Computed values

Formula & Case & Functional & Remark & Result \\
\hline
near-interfacial V_Si center in a Si$_3$N$_4$-on-Si(001) stack & 9.3 Å into Si from interface 2, 4-fold Si-coordinated site & HISS & one site in one model; a nearby site is lower; a lower state of another sort isn't counted; the defect moves or rebonds away from this site; the same calculation in HSE06 missed its lab check & 0/-1 trap level above the silicon valence band edge 0.86 eV; -1/-2 trap level above the silicon valence band edge 1.29 eV \\
near-interface Si dangling bond (back bonds: 2 N, 1 O) in Si$_4$O$_5$N$_2$ on Si(001) & within non-crystalline Si$_4$O$_5$N$_2$, 1.9 Å from interface no. 1 & TASK & one site in one model; the same calculation in HSE06 missed its lab check & +1/0 trap level above the silicon valence band edge 0.68 eV \\
a regular Si-Si bond with added H and OH near the interface of nitrided SiO2 on Si(001) & 1.2 Å into the Si from interface 1 & HISS & one site in one model; one charge is only metastable; a lower structure may be missing; includes a wider rearrangement of the stack; the same calculation in HSE06 missed its lab check & +2/0 trap level above the silicon valence band edge -0.37 eV; +1/0 trap level above the silicon valence band edge -2.07 eV \\
undercoordinated Si site (one dangling bond, three bonds to Si) occupied by N instead of Si near the interface between a film of Al$_2$O$_3$ and its Si(001) substrate & 0.9 Å beneath the top (001) surface of Si in contact with Al$_2$O$_3$, interface 1 & HISS & one site in one model; one charge is only metastable; the same calculation in HSE06 missed its lab check & 0/-1 trap level above the silicon valence band edge 1.97 eV; 0/-2 trap level above the silicon valence band edge 1.78 eV; -1/-2 trap level above the silicon valence band edge 1.58 eV \\
N-vacancy defect near the interface between Si$_2$N$_2$O and Si(001) & 3.2 Å from interface 2 in a-Si$_2$N$_2$O, coordinated by 3 Si & HSE06 hybrid DFT & one site in one model; this method missed its lab check & +1/-1 trap level above the silicon valence band edge 1.08 eV; separation of the Si conduction-band bottom from the +1/-1 charge-state transition level, E$_{CBM}$ − ε 0.04 eV; thermodynamic transition level ε(+1/-1) relative to the valence band maximum of amorphous Si$_2$N$_2$O 2.75 eV; E$_C$ − E$_t$ (+1/-1, a-Si$_2$N$_2$O) 2.26 eV \\
interstitial H near the interfaces of ZrO$_2$ on an interfacial SiO$_2$ layer on Si(001) & 6.5 Å from interface 1 into the Si, upper Si(001)–SiO$_2$ interface, q = +1: bonded to 2 Si, q = -1: bonded to 1 Si & HSE06 hybrid DFT & one site in one model; a metastable level; this method missed its lab check & 0/-1 trap level above the silicon valence band edge 0.68 eV; separation of the Si conduction-band bottom from the 0/-1 charge-state transition level, E$_{CBM}$ − ε 0.45 eV; thermodynamic transition level ε(0/-1) relative to the valence band maximum of amorphous SiO$_2$ 4.66 eV; E$_C$ − E$_t$ (0/-1, a-SiO$_2$) 2.81 eV; thermodynamic transition level ε(0/-1) relative to the valence band maximum of amorphous ZrO$_2$ 3.78 eV; E$_C$ − E$_t$ (0/-1, a-ZrO$_2$) 1.28 eV \\
O vacancy near the interface of HfO$_2$/SiO$_2$ on Si(001) & 4.5 Å from interface 2 (first SiO$_2$/HfO$_2$ interface), on the a-HfO$_2$ side, 3 Hf in the site's coordination shell & r2SCAN meta-GGA & one site in one model; one charge is only metastable; the glass itself may hold the carrier; a nearby site is lower; a lower state of another sort isn't counted; not converged with the cell's size; a lower structure may be missing; the same calculation in HSE06 missed its lab check & +2/+1 trap level above the silicon valence band edge 1.50 eV \\
interstitial H near the interfaces of Hf$_{0.5}$Zr$_{0.5}$O$_2$ on an interfacial SiO$_2$ layer on Si(001) & 1.0 Å from interface 1 into the Si, upper Si(001)–SiO$_2$ interface, q = +1: bonded to 2 Si, q = -1: bonded to 1 Si & r2SCAN meta-GGA & one site in one model; a metastable level in HSE06; a lower state of another sort isn't counted; not converged with the cell's size; its depth differs with its charge; the same calculation in HSE06 missed its lab check & 0/-1 trap level above the silicon valence band edge 0.11 eV \\
a Si dangling bond (backed by three Si) near the interface of HfO2 on Si(001) & 0.6 Å into the Si from interface 1, the upper (001) face of Si against HfO2 & TASK & one site in one model; the same calculation in HSE06 failed its lab check & 0/-1 trap level above the silicon valence band edge 0.73 eV \\